First-principles data

| crystal | symmetry | case | theory | result | experiment |
|---|---|---|---|---|---|
| Hg2SSe | P3m1 | Cd substituting for Hg (site 3 of 6), 1 in 18 | DFT (PBEsol) | a-axis length 4.249 Å; unit-cell edge length c 20.88 Å; average nearest-neighbor distance at the 4-coordinate dopant site 2.554 Å; change in average atomic volume -0.166 % | - |
| orthorhombic TiNiGe<sub>2</sub> | #31 | (100) facet, 5.8 Å film | DFT (LDA) | work function 4.7 eV | - |
| orthorhombic TiWGe<sub>2</sub>Si<sub>2</sub> | #22 | (110) facet, 8.2 Å film | DFT (PBEsol) | work function 4.3 eV | - |
| zinc blende gallium antimonide | - | (110) facet, 4.3 Å film | PBE0@PBE | calculated band gap E<sub>g</sub> 2.2 eV | bulk GaSb (zinc-blende, F-43m): band gap = 0.68 eV (direct) |
| monoclinic ZrTiSn<sub>2</sub>Se<sub>8</sub> | #10 | ultrathin sheet, 2 layers | PBE+D3(BJ) | energy of cleavage 0.4 J/m² | - |
| orthorhombic CoNiCuPd | #25 | - | DFT (LDA) | net magnetic moment μ 0.6 μB per atom | - |
| hexagonal RuIr | #187 | (11-20) facet, 8.1 Å film | BLYP | calculated band gap E<sub>g</sub> 0.0 eV | - |
| monoclinic Ge<sub>5</sub>Si<sub>9</sub> | #8 | neutral vacancy on the Ge sublattice (V<sub>Ge</sub>) (site 3 of 5), 42-atom cell | DFT (PBE) | mean outward relaxation of the nearest neighbours around the defect -0.351 Å; maximum displacement of a host atom from its unrelaxed position 0.469 Å | - |